First-principles data

rutile germanium dioxide
functional: r²SCAN
density: 6.22 g/cm³
cohesive energy: 5.00 eV/atom
experimental value: density 6.239 g/cm³ (α, tetragonal, 293 K), cohesive energy 4.9919 eV per atom (tetragonal, 0 K)

TiRu$_3$B$_2$ (Amm2, #38)
functional: r²SCAN
density: 9.23 g/cm³
energy above competing phases: 55 meV/atom
cohesive energy: 6.50 eV/atom
states at Fermi level: 0.49 per eV per atom

beryllium silicon nitride (P3m1, #156)
functional: r²SCAN
density: 3.62 g/cm³
energy above competing phases: 345 meV/atom
cohesive energy: 5.56 eV/atom
experimental value: BeSiN2 (wurtzite, P63mc): density 3.24 g/cm³ (X-ray density)

CuFeRu2O6 (C2/m)
functional: r²SCAN+U
density: 6.31 g/cm³
energy above competing phases: 43 meV/atom
states at Fermi level: 0.17 per eV per atom

Sn2(PO4)F (P-421m)
functional: r²SCAN+rVV10
density: 4.40 g/cm³
energy above competing phases: 86 meV/atom
cohesive energy: 4.87 eV/atom

CoAl3 (P42/mnm), no spin
functional: r²SCAN
density: 3.88 g/cm³
cohesive energy: 4.21 eV/atom
states at Fermi level: 0.205 per eV per atom

Zr2TiN4 (Pna21)
functional: r²SCAN
density: 5.98 g/cm³
energy above competing phases: 46 meV/atom
cohesive energy: 6.76 eV/atom
states at Fermi level: 0.01 per eV per atom

Mg$_2$CrBi (P$\bar{1}$, #2)
functional: r²SCAN+rVV10
density: 5.47 g/cm³
energy above competing phases: 132 meV/atom
cohesive energy: 2.54 eV/atom
states at Fermi level: 0.22 per eV per atom